With DFT-r2SCAN, we obtain for the recoil ejection of AlF from the surface of initially unterminated α-Al2O3(0001) carrying O-to-2 F replacements at 5.1 per nm² (AlF kicked collectively along the outward normal, 2 Al–O + 2 Al–F bonds to the surface, Al depth 1.15 Å below the top atom, cell area 1.37 nm², 0 K) a mean aluminum-oxygen bond length to the surface before the kick of 1.84 angstrom, a mean aluminum-fluorine bond length to the surface before the kick of 1.92 angstrom, an initial Al-F bond length within the group of 1.65 angstrom, a sum of Bader charges over the group's atoms prior to recoil of 1.68 e, a Bader effective charge of the struck aluminum atom before momentum transfer of 2.52 e and an average net atomic charge (Bader) per F atom bonded to it before the recoil is applied of -0.86 e.